Calculated properties

Y2SiGe2 (C2/m) by PET-OMAD-S (machine-learned potential) => energy relative to the composition-weighted average of Y₂Ge₃ and Y₂Si₃ in their Immm forms 10.65 meV per atom